First-principles data

Task: estimate the SevenNet-l3i5+D3(BJ) (machine-learned potential) result for HfSSe (#156) (+2.25% shear strain between [1-100] and [0001]).
Answer: lowest optical phonon at the zone centre (negative if imaginary) 113.8 cm⁻¹